Calculated properties

pristine Ru(0001), surface Ru atom (bonded to 9 Ru, and to Cl of the adsorbate; level with the adsorbate-free surface's top heavy atom; one of 4 alike) beside reacted SiCl4 (split into Cl3Si (on Ru) and Cl (on Ru)), coverage 0.99 × 10¹⁴ cm⁻² / RPBE ΔSCF on r2SCAN+rVV10 geometries (remark: its lab check passed, but had no case like this; other products may be lower) / Ru 3d5/2 binding energy (referenced to the Fermi level, calibrated to one measured line): 279.76 eV / ΔEB(Ru 3d5/2) relative to the substrate line: -0.23 eV
clean (110) surface of RuAl, surface Ru atom (bonded to H, 6 Al and 4 Ru; level with the adsorbate-free surface's top heavy atom; one of 2 alike) beside reacted SiH2Cl2 (split into ClSi (on Ru), 2 × H (on Ru) and Cl (on Al and Ru)), coverage 1.00 × 10¹⁴ cm⁻² / r2SCAN ΔSCF on r2SCAN+rVV10 geometries (remark: its lab check passed, but had no case like this; its calibration, in a metal, may not carry over; other products may be lower) / Ru 3d5/2 binding energy (referenced to the Fermi level, calibrated to one measured line): 278.62 eV
hydroxylated α-cristobalite SiO2(101) (single silanols, 4.9 OH/nm²), Ru atom (in HRu; bonded to H, and to 3 O of the surface) of the adsorbed product of the step O-Ru(C5H5)* + H2 → O-RuH* + CpH (earlier: RuCp2 binds at O-H and loses Cp as CpH), coverage 0.61 × 10¹⁴ cm⁻² / r2SCAN ΔSCF on r2SCAN+rVV10 geometries (remark: its lab check passed, but had no case like this; its calibration, in a metal, may not carry over; the product may have lower forms; about the mean of a spin-split line; less sure for a transition metal in a compound) / ruthenium 3d5/2 ionisation energy referred to the adsorbate-free surface's vacuum level after calibration against a single measured line: 286.43 eV